First-principles data

Experimentally, Na2S4O6(H2O)2 (phase not stated) has a formation enthalpy of -550 kcal/mol, or -1.325 eV/atom (298 K).
Task: estimate the r2SCAN result for Na2S4O6·2H2O in C2.
Answer: formation energy -1.3 eV/atom